ordered Hf₀.₇₅Ti₀.₂₅TaGe [I4mm] was studied in AM05 (remark: doubtful: it includes the strain energy of another functional's geometry), where its enthalpy of mixing ΔH_mix from the P4/nmm end members HfTaGe and TiTaGe equals 8.266 meV/atom.